First-principles data

amorphous Al2O3 bearing OH, reconstructed and then loaded with 5.4 HCl per square nanometre, recoil ejection of AlCl3 from the surface, AlCl3 launched as a whole with 5.273 eV along the outward normal, its Al having 1 bond to surface O and lying 1.57 Å below the outermost atom, 1.11 nm² surface cell, T = 0 K, single trajectory | r2SCAN molecular dynamics (remark: may be off, as the trajectory didn't conserve energy well; a learned potential made the glass) | rise of the AlCl3 (at 19.3 fs) 0.510 Å | rise of the AlCl3 (at 41.8 fs) 1.01 Å | rise of the AlCl3 (at 73.3 fs) 1.52 Å | rise of the AlCl3 (at 158.8 fs) 2.00 Å | rise of the AlCl3 (at 337.3 fs) 2.50 Å | rise of the AlCl3 (at 464.8 fs) 3.01 Å